{"compound": "Ge2Si2TaZr", "space_group": "P2, no. 3", "system": "2:2 superlattice", "method": "PBE", "ΔH_f [eV per atom]": -0.42}
{"compound": "ordered Ba0.5Sr0.5Cl2", "space_group": "Pmmn, no. 59", "system": "2:2 superlattice", "method": "PET-MAD-S 1.6 (machine-learned potential)", "ΔH_f [eV per atom]": -2.92}
{"compound": "BiSbSeTe2", "system": "2D sheet, bilayer, one layer rotated by 180°, Te directly above Se", "method": "PBE+D3", "remark": "doubtful", "electron affinity [eV]": 5.65}
{"compound": "BeBrCl", "space_group": "Ima2", "system": "1 + 1 superlattice", "method": "PBE+D3(BJ)", "Voigt–Reuss–Hill shear modulus [GPa]": 7.07, "Young's modulus (Voigt–Reuss–Hill average) [GPa]": 17.42, "isotropic Poisson ratio (VRH)": 0.232}
{"compound": "KPSn", "space_group": "P6_3mc, no. 186", "method": "PBEsol", "hole effective mass m_h* harmonically averaged over directions [m₀]": 0.384}
{"compound": "ordered Ge0.5Si0.5O2", "space_group": "I4_1md, no. 109", "method": "MACE-MPA-0 (machine-learned potential)", "ΔH_f [eV per atom]": -2.27}
{"compound": "IPZn2", "system": "2D sheet", "method": "PBE+D3(BJ)", "remark": "doubtful", "ionization potential [eV]": 4.43}
{"compound": "MgCu2-type Pt2Sr", "method": "LAK", "remark": "doubtful", "mean density of states in a window of roughly ±0.4 eV centred on E_F [states/eV per atom]": 0.509}
{"compound": "PbSn", "space_group": "P4/mmm, no. 123", "system": "1:1 superlattice", "method": "PBE", "density [g/cm³]": 9.003, "mean nearest-neighbor separation [Å]": 3.480, "a-axis lattice constant [Å]": 3.480, "c-axis length [Å]": 4.963, "mean interatomic distance between lead and its 12 nearest neighbouring atoms [Å]": 3.490, "mean interatomic distance between tin and its 12 nearest neighbouring atoms [Å]": 3.490}
{"compound": "B2 LiMg", "method": "PBEsol", "ΔH_f [eV per atom]": -0.07}
{"compound": "AlIn2N4Sc", "space_group": "P2/m, no. 10", "system": "1:1 superlattice", "method": "LDA", "remark": "doubtful: it includes the strain energy of another functional's geometry", "ΔH_f [eV per atom]": -0.88}
{"compound": "ordered Mg0.5Zn0.5Te", "space_group": "P-4m2, no. 115", "method": "GW (G0W0@PBEsol)", "computed bandgap [eV]": 2.56}
{"compound": "AgAuCo4Zn2", "space_group": "P2_1/m, no. 11", "system": "2:2 superlattice", "method": "LDA", "mean interatomic distance between gold and its 12 nearest neighbouring atoms [Å]": 2.614, "mean interatomic distance between silver and its 12 nearest neighbouring atoms [Å]": 2.614}
{"compound": "C2Nb2S2SbTa", "space_group": "Pmm2, no. 25", "system": "1:1 superlattice", "method": "PBEsol", "atomic volume [Å³ per atom]": 14.8}
{"compound": "TaSe2 (tantalum diselenide)", "system": "2D sheet, bilayer, 180° twist, Se on top of Se", "method": "PBE+D3(BJ)", "mean density of states in a window of roughly ±0.2 eV centred on E_F [states/eV per atom]": 0.802, "bilayer binding energy [J/m^2]": 0.381}
{"compound": "CdMgO4Zn2", "space_group": "P-4m2, no. 115", "system": "1:1 superlattice", "method": "LDA", "computed bandgap [eV]": 0.73}
{"compound": "AlCd2Cu2InMn2", "space_group": "P4mm, no. 99", "system": "2:2 superlattice", "method": "PBEsol", "mean density of states in a window of roughly ±0.4 eV centred on E_F [states/eV per atom]": 0.510}
{"compound": "GeSb2Se4", "system": "2D sheet", "method": "MS2", "remark": "doubtful", "electron affinity [eV]": 4.72}
{"compound": "HfN4W2Zr", "space_group": "P-3m1, no. 164", "system": "1:1 superlattice", "method": "PBEsol", "remark": "doubtful: it includes the strain energy of another functional's geometry", "ΔH_f [eV per atom]": -0.95}
{"compound": "AlIn2MnO6", "space_group": "P-6m2, no. 187", "system": "1:1 superlattice", "method": "PW91", "computed bandgap [eV]": 0.00}
{"compound": "Mn2S2SeTe", "space_group": "Pm, no. 6", "system": "1:1 superlattice", "method": "r²SCAN", "total magnetic moment per atom [Bohr magnetons per atom]": 1.02}
{"compound": "AlInGaP3", "space_group": "Pc", "system": "2 + 2 superlattice", "method": "MACE-MPA-0 (machine-learned potential)", "ΔH_f [eV per atom]": -0.41}
{"compound": "SnSb2Te4", "system": "sheet, two layers, turned 180°, Te over Sb", "method": "LDA", "remark": "doubtful", "ionization potential [eV]": 4.99}
{"compound": "CoCuFe4Ni2", "space_group": "P4/mmm, no. 123", "system": "1:1 superlattice", "method": "PBE", "density [g/cm³]": 8.380, "mean nearest-neighbor separation [Å]": 2.517, "a-axis lattice constant [Å]": 2.520, "c-axis length [Å]": 14.46, "mean interatomic distance between cobalt and its 12 nearest neighbouring atoms [Å]": 2.518, "mean interatomic distance between copper and its 12 nearest neighbouring atoms [Å]": 2.570}